Calculated properties

At the r2SCAN with spin–orbit coupling level, Sb3O4F [P21/c] shows a valence spin splitting of 0.00 meV, a valence spin splitting coefficient α of 0.00 eV Å, a conduction spin splitting of 0.00 meV and a conduction spin splitting coefficient α of 0.00 eV Å.
At the r²SCAN level, Ag2Hf(PO4)2 [P-3] shows a nearest neighbours (P–O) of 1.50 Å, a nearest neighbours (Hf–O) of 2.07 Å and a nearest neighbours (Ag–O) of 2.22 Å.
According to r²SCAN, FeAlAm3S7 [P63] has a states at Fermi level with spin-orbit coupling of 0.82 per eV per atom.
According to r2SCAN shifted to the HSE06 gap, NaCa3IrO6 [R-3c] has a refractive index at long wavelengths of 2.55, an electronic permittivity of 6.52, a refractive index at 589 nm of 1.61, a birefringence at long wavelengths of 0.393, a birefringence at 589 nm of 1.604 and an onset of direct absorption at 1 per μm of 1.42 eV.
At the r²SCAN level, Na5PuO4 [C2/m] shows a distance to the next valence band of its spin of 0.23 eV.
According to r2SCAN+rVV10, CaPaCl6 [C2/m] has an electron effective mass of 6.50 electron masses.
At the r²SCAN level, Ba3CrN4 [Pbca] shows an electron density of states mass of 1.5 m_e, an effective density of conduction states at 300 K of 4.6e+19 per cm³, a distance to the next conduction band of 0.00 eV, a hole mass of 11 m_e, a hole density of states mass of 13 m_e and an effective density of valence states at 300 K of 1.1e+21 per cm³.
At the r2SCAN+U level, Sr2YUO6 [P21/c] shows an electrons per atom (filled shells, O 2p) of 4.9 and a band centre from the valence band top (filled shells, O 2p) of -2.84 eV.
According to r²SCAN, CeY2UO8 [Pmmm] has a hole mass (along a) of 0.74 m_e, a hole mass (along c) of 0.81 m_e and a hole mass (along b) of 3.2 m_e.
At the r²SCAN level, VMoRh6 [P-6m2] shows an absorption of a small sphere in water (400 to 700 nm) of 5.1 μm²/μm³ and an absorption of a small sphere in water (700 to 1350 nm) of 2.1 μm²/μm³.
At the r²SCAN level, BaMgPdZn2 [Imm2] (remark: metallic, and in good metals electrons carry most of the heat) shows a bulk over shear modulus of 2.75, a longitudinal sound speed of 3.50 km/s, a transverse sound speed of 1.73 km/s, a mean sound speed of 1.94 km/s, a Debye temperature of 204 K and a minimum lattice thermal conductivity of 0.48 W/(m K).
According to r2SCAN+rVV10, C10H8O3 [P-1] has an elastic constant (C24) of 5.4 GPa, an elastic constant (C25) of -1.7 GPa, an elastic constant (C26) of -2.9 GPa, an elastic constant (C34) of 1.6 GPa, an elastic constant (C35) of -3.1 GPa and an elastic constant (C36) of -1.1 GPa.
At the r2SCAN+U level, Tl2Mn3O8 [C2/m] shows a mean Bader basin volume (Tl) of 17.3 Å³, a mean Bader basin volume (Mn) of 7.4 Å³ and a mean Bader basin volume (O) of 12.6 Å³.
At the r²SCAN level, PdCuSn4 [I4/mcm] shows a mean Bader charge (Pd) of -0.70 e, a mean Bader charge (Cu) of -0.06 e and a mean Bader charge (Sn) of 0.19 e.
According to r2SCAN+rVV10, Cs2PdICl3 [Amm2] has an electron effective mass of 1.10 electron masses.
At the r²SCAN level, HfO2 (hafnium oxide) [Pca21] shows an elastic constant (C11) of 389 GPa, an elastic constant (C12) of 148 GPa, an elastic constant (C13) of 112 GPa, an elastic constant (C22) of 418 GPa, an elastic constant (C23) of 133 GPa and an elastic constant (C33) of 411 GPa.
At the r²SCAN level, Ba3W2O9 [R-3m] shows a bulk over shear modulus of 1.80, a longitudinal sound speed of 4.97 km/s, a transverse sound speed of 2.81 km/s, a mean sound speed of 3.12 km/s, a Debye temperature of 384 K and a minimum lattice thermal conductivity of 1.0 W/(m K).
According to r²SCAN, Mo2Cu3Ga8 [I-43d] has a mean Bader charge (Mo) of 0.12 e, a mean Bader charge (Cu) of -0.28 e and a mean Bader charge (Ga) of 0.07 e.
At the r²SCAN level, Ba3Sr2Ca2 [C2/m] shows a magnetisation of 0.002 T and a spin polarisation at Fermi level of 35 %.
According to r²SCAN, Zr2Zn3Al [P63/mmc] has a magnetic moment of 0.0 μB per atom.
At the r2SCAN shifted to the HSE06 gap level, Pb3O4 (red lead) [Pbam] shows a calculated onset above band gap of 0.72 eV, an onset of direct absorption at 10 per μm of 3.35 eV, a direct absorption at 589 nm of 0.00 per μm and an efficiency of an ideal solar cell 0.5 μm thick by direct absorption of 7.0 %.
According to r²SCAN, SrZnGa2Si [Imm2] has a reflectance (450 nm) of 59 %, a reflectance (550 nm) of 55 %, a reflectance (633 nm) of 53 % and a reflectance (650 nm) of 53 %.
At the r²SCAN level, SrMn2B6 [Immm] shows a mean Bader basin volume (Sr) of 15.0 Å³, a mean Bader basin volume (Mn) of 9.2 Å³ and a mean Bader basin volume (B) of 8.9 Å³.
According to r²SCAN, HfZnAl4 [Cmmm] has a bulk modulus of 104 GPa.
According to r2SCAN+U shifted to the HSE06 gap, FeV3O8 [Cm] has a refractive index at long wavelengths of 2.46, an electronic permittivity of 6.04, a refractive index at 589 nm of 3.04, a birefringence at long wavelengths of 0.297, a birefringence at 589 nm of 0.538 and an onset of direct absorption at 1 per μm of 2.13 eV.
According to r2SCAN+rVV10, CaLaTeSe [R3m] has a states at Fermi level with spin-orbit coupling of 0.46 per eV per atom.
At the r2SCAN shifted to the HSE06 gap level, Ca3Ta2O8 [C2/c] shows an onset of direct absorption at 1 per μm of 5.97 eV, a calculated onset above band gap of 0.10 eV, an onset of direct absorption at 10 per μm of 6.29 eV, a direct absorption at 589 nm of 0.00 per μm and an efficiency of an ideal solar cell 0.5 μm thick by direct absorption of 0.0 %.
At the r2SCAN+rVV10 level, BaSr2MnS4 [Cmcm] shows a distance to the next valence band of its spin of 0.11 eV.
At the r²SCAN level, La11Mg9Pd4 [Cmmm] shows a mean Bader basin volume (La) of 29.4 Å³, a mean Bader basin volume (Mg) of 25.7 Å³ and a mean Bader basin volume (Pd) of 34.4 Å³.
At the HSE06 level, P2Te4O13 [P21/c] shows a calculated least direct gap of 4.51 eV, a calculated band gap with spin-orbit coupling of 4.43 eV and a calculated least direct gap with spin-orbit coupling of 4.43 eV.
At the r²SCAN level, LaNi4Si2 [I4/mcm] shows a shear modulus of 42.6 GPa, a Young's modulus of 117 GPa, a Poisson ratio of 0.38, a density of 7.33 g/cm³, a hydrostatic bulk modulus of 159 GPa and a universal anisotropy index of 0.72.
At the r²SCAN level, Mg9Si5 [R32] shows a distance to the next valence band of 0.31 eV.